Simulation summary

According to r²SCAN, Er2CuGa (P4/mmm, No. 123) has a bulk modulus K of 78 GPa.